Computed values

As2Se2S (P21/m, #11) / r²SCAN+rVV10 / crystallographic density D_x 4.80 g/cc / ΔE vs. competing phases 34 meV atom⁻¹
C8H7ONS (Pc, #7) / r²SCAN+D4 / computed E_g 2.89 eV
PbHf2O5 (Amm2, #38) / PBE / V/N 14.5 Å^3/atom
Cu3MnSe2S2 (Cmm2) / r²SCAN / largest site-resolved magnetic moment 2.59 μB / net magnetization 0.00 T / energy advantage of parallel spin alignment over the best alternative arrangement -7 meV per magnetic atom
VMoN2 (P63/mmc) / PBE / magnetic moment 0.00 μB/atom
Si3BN5 (C2/m, #12) / r²SCAN / crystallographic density D_x 2.92 g/cc / ΔE vs. competing phases 101 meV atom⁻¹ / crystal binding energy relative to isolated atoms 6.11 eV atom⁻¹
Li2Fe2MoO5 (P-1, #2) / r²SCAN+U / crystallographic density D_x 5.15 g/cc / ΔE vs. competing phases 24 meV atom⁻¹
SbAsP2Se6 (Cm) / vdW-DF-cx / enthalpy of formation -0.09 eV atom⁻¹
Ag2LaLuS4 (Pc, #7) / r²SCAN / shear modulus 21 GPa / Young's modulus E 55 GPa
BCl3 (P63/m, #176) / r²SCAN+rVV10 / crystallographic density D_x 1.96 g/cc / crystal binding energy relative to isolated atoms 3.73 eV atom⁻¹; vs experiment: BCl3 (hexagonal, P63): density = 1.8 g/cm³ (calculated from crystal structure)
CaMo2B6 (R-3m, #166) / PBE / computed E_g 0.00 eV
ThTc2Ru2B4 (P-4) / r²SCAN / computed E_g 0.00 eV